formula & space group & system & functional & remark & result \\
\hline
F on O's site in amorphous In-Ga-Zn oxide (In:Ga:Zn = 2:1:2) & - & at an O site originally bonded to Ga at 1.80 Å, Zn at 1.96 Å, In at 2.10 Å & HISS & a learned potential made the glass; not checked against measurements; one site in one model & reaction energy ΔE for V_O (charge 0) + ½F$_{2}$ → filled site (charge +1) with E$_{F}$ at the conduction band minimum (negative if favourable) -3.82 eV; reaction energy ΔE for V_O (charge +2) + ½F$_{2}$ → filled site (charge +1) with E$_{F}$ at the conduction band minimum (negative if favourable) -5.18 eV \\
a free-standing (100) film of 8 cation layers cut from tetragonal (P42/nmc) ZrO2 & - & indexed on a 3.6 × 3.6 × 5.2 Å cell, with 2 × (O replaced by 2 F) on each face per 37 Å² cell & one-shot HSE06 on r2SCAN+rVV10 orbitals and geometries & not checked against measurements; the k-mesh can miss a band edge & mean electron affinity χ of the two faces, referenced to the bulk conduction band minimum 4.76 eV \\
IrAl & Pm-3m & free-standing 0.75 nm thick (100) film, 5 atomic layers, both faces Al-terminated, 300 K, current along [010] & r2SCAN & not checked against measurements; magnetic here, unlike the bulk, perhaps spuriously & G$_{ball}$/W 4.20 G₀/nm; specific ballistic conductance G$_{b}$/A 0.434 ×10¹⁵ S/m²; specific ballistic conductance (G/A) divided by its bulk value 1.35; ratio of electrical conductivity to that of the bulk for a common constant relaxation time 0.947; relative contribution of the higher-conductance spin channel to the ballistic conductance 50 % \\
transition state for CH$_{3}$CH$_{2}$SH + Si(OCH$_{3}$)(OSiH$_{3}$)$_{3}$ → Si(OH)(OSiH$_{3}$)$_{3}$ + CH$_{3}$CH$_{2}$SCH$_{3}$ in the gas phase & - & singlet path; second reactant: a molecular model of a methoxy group; surface modeled: silica & ωB97X-D3(BJ) & - & forming C–S bond length 2.66 Å; Mayer bond order (MBO) of the C–S bond being formed 0.53 \\
CH$_{3}$NH* → CH$_{3}$* + NH* on Si-terminated RhSi(011) (MnP-type, b < a < c) & - & - & rev-vdW-DF2 & this method missed its lab check & transition-state energy relative to the adsorbed reactant 2.72 eV \\
OH-terminated amorphous SiO$_{2}$ (4.1 OH nm⁻²) & - & reaction Ru(PhEt)(Et-chd) → Ru(PhEt)* + Et-chd (Ru(PhEt)(Et-chd) = (1-ethyl-1,4-cyclohexadiene)(ethylbenzene)ruthenium) at a full inhibitor layer of butylphosphonic acid (bound by BuPO3H2 + OH* → PC4H10O3* + H2O; 3.4 per nm²), A = 1.45 nm² per cell & HSE06-D3(BJ)//r2SCAN+rVV10 & not checked against measurements; a spectator ligand has slipped on or left its metal; one patch of a glass that a learned potential made; the slab has a lower form & ΔE, separated reactants → separated products 3.52 eV \\
amorphous Si$_{3}$N$_{4}$ film surface with NH$_{2}$ and NH site densities of 4.3 and 4.3 nm⁻², respectively & - & reaction N-H* + CoCp2 → N-Co(C5H5)* + CpH (CoCp2 = bis(cyclopentadienyl)cobalt), A = 1.16 nm² per cell & optB88-vdW//r2SCAN+rVV10 & r2SCAN+rVV10 missed its lab check on barriers; a lower path may exist; a spin crossing wasn't calculated; its edge-sharing tetrahedra may be unusually reactive; one patch of a glass that a learned potential made; the slab has a lower form & activation energy E$_{a}$ referenced to the adsorbed state 1.35 eV; transition-state energy referenced to the reactants at infinite separation 0.52 eV \\
amorphous In-Ga-Zn oxide (In:Ga:Zn = 4:2:3) & - & Zn atom (bonded to 4 O; 3.61 Å from the defect) at an O vacancy (charge 0; the missing O was bonded to 2 In and 1 Ga; nearest metals Ga at 1.6 Å, In at 1.8 Å, In at 1.9 Å, In at 3.1 Å and Ga at 3.3 Å) & r2SCAN & not checked against measurements; a learned potential made the glass; with the core hole its sign may differ & initial-state contribution to the Zn 1s binding energy shift from the average over Zn atoms in the defect-free film -0.13 eV; Zn 1s BE shift (initial state only, same atom, defective minus pristine) 0.04 eV \\
isolated neutral Li–Pd diatomic system & - & vs. E$_{cm}$, classical scattering on the repulsive part of V(r), lowest state found & scalar-relativistic LDA & not checked against measurements & elastic momentum-transfer cross section Q$_{m}$ at 100 eV 1.89 Å²; elastic momentum-transfer cross section Q$_{m}$ at 300 eV 1.01 Å²; elastic momentum-transfer cross section Q$_{m}$ at 1000 eV 0.448 Å²; elastic momentum-transfer cross section Q$_{m}$ at 3000 eV 0.179 Å² \\
an isolated pair of neutral Sn and Cs atoms & - & lowest electronic state found, relative to the separate atoms & scalar-relativistic PBE0 & not checked against measurements & energy relative to the separated atoms at R = 0.35 Å 9855.8 eV; energy relative to the separated atoms at R = 0.4 Å 6908.4 eV; energy relative to the separated atoms at R = 0.45 Å 4973.4 eV; energy relative to the separated atoms at R = 0.5 Å 3671.8 eV; energy relative to the separated atoms at R = 0.6 Å 2055.4 eV; energy relative to the separated atoms at R = 0.7 Å 1220.7 eV \\
reaction Ir(CH2CHCHCH2)Cp(g) + 47/4 O2(g) → Ir(s) + 9 CO2(g) + 11/2 H2O(g) & - & - & ωB97M-V with measured sublimation enthalpies & this method missed its lab check & ΔH$_{r}$ at 298 K -52.11 eV \\
first transition state in the aqueous cleavage of the Si-O bond of Si(OSiH3)3-OH (a cluster model of SiO2) by HF with HCl & - & 3 further explicit waters, etchant at 1 mol/L, its parts already together, associative path; at this point: Si-F forms and H transfer & ωB97M-V/SMD//B3LYP-D4 & - & Si-O WBO (bond to leaving group) 0.69; IAO charge on the central Si atom 1.90 e; leaving-oxygen IAO charge -0.85 e; Wiberg bond index of the forming Si–F bond 0.25 \\
CCHCHCHCH ring adsorbed on Al/Ni-terminated NiAl(110) & - & - & rev-vdW-DF2 & - & net charge of the adsorbed species by Bader analysis -1.17 e; change in work function due to adsorption of one adsorbate per 0.94 nm² -0.44 eV; wavenumber of the stiffest harmonic adsorbate mode 3118 cm-1 \\
wurtzite AlN with Lu on 33.3% of the cation sites & - & (0001) film at +3% biaxial strain, one quasi-random Al32Lu16N48 cell, lowest unconstrained path found for polarization reversal in 48 formula units & LDA & not checked against measurements & polarization switching barrier 43.9 meV per formula unit \\
polar orthorhombic (Pca21) ZrO2 with Mg on 3.12% of the cation sites and compensating vacancies on 1.56% of the O sites & - & (001) film at -3% biaxial strain, one quasi-random Zr31MgO63 cell, single domain, axis 1 the long one and 3 along the polarization as counted from fluorite & PBEsol & not checked against measurements & second-order elastic constant C11 430 GPa; second-order elastic constant C22 366 GPa; second-order elastic constant C33 405 GPa; second-order elastic constant C23 158 GPa; second-order elastic constant C13 142 GPa; second-order elastic constant C12 212 GPa \\
hydroxylated (0001)-oriented wurtzite ZnO surface with 5.6 × 10¹⁴ bridging OH/cm² & - & loss peak (mostly the O-H stretch of OH bonded to three Zn) in the infrared difference spectrum (after less before, reacting groups only, field normal to the surface, 20 cm-1 line width) of the step O-H* + MoO2Cl2 → O-MoO2Cl* + HCl, in-plane cell area of 1.1 nm² & r2SCAN+rVV10 & not checked against measurements; the slab has an unscreened polarization field; the product may have lower forms & magnitude of the negative IR difference peak per cell, as the intensity of one line of equal height 2.6 km/mol \\